Simulation summary

With r2SCAN+rVV10, we obtain for a Si atom (in C5H16NSi2; bonded to N and 3 C) of reacted SiMe3(NHSiMe3) (split into C5H16NSi2 (on Pt) and CH3 (on Pt)) on bare Pt(111) (coverage 0.94 per nm²) (remark: other products may be lower) a bond length Si-N of 1.81 Å, a shortest bond length Si-C of 1.85 Å, a longest bond length Si-C of 1.87 Å and a height above the adsorbate-free surface's top heavy atom of 3.5 Å.
Calculations on a Si atom (bonded to 2 N and 2 C) of intact adsorbed SiMe2(NMe2)2 on adsorbate-free Cu (100) facet (coverage 0.99 × 10¹⁴ cm⁻²) with r2SCAN+rVV10 yield a bond length Si-N of 1.78 Å, a shortest bond length Si-C of 1.85 Å, a longest bond length Si-C of 1.87 Å and a height above the adsorbate-free surface's top heavy atom of 3.2 Å.
Calculations on the Ge_Al–Si_Al complex in wurtzite AlN in P6_3mc (Cs geometry, charge q = -2) with RPBE at r2SCAN's lattice yield a bond length Si-N (the shortest at the defect, 72-site cell, one k-point) of 1.671 Å.